First-principles data

Formula  Space group  System  Theory  Result
cubic Laves phase NbCr2  -  Sn-for-Cr substitution, 1 in every 16 substituted  HSE06  density of states within about 0.4 eV of the Fermi level 0.584 states/eV per atom
Pd2Te2SeS  -  Cl substituting for Se in a sheet, 1 in 4  rVV10  density of states within about 0.4 eV of the Fermi level 0.519 states/eV per atom
La4As2SbBi  P2/m  neutral vacant La site (next to 3 As, 2 Bi and 1 Sb), 32-atom supercell  PBEsol  density of states within about 0.4 eV of the Fermi level 0.408 states/eV per atom
LaTi2FeO6  R3  neutral Fe vacancy, 40-atom cell  r²SCAN  density of states within about 0.4 eV of the Fermi level 0.298 states/eV per atom; spin polarisation near the Fermi level -55.88 %; net spin moment of the cell 10.03 μB; largest spin moment on one atom 3.618 μB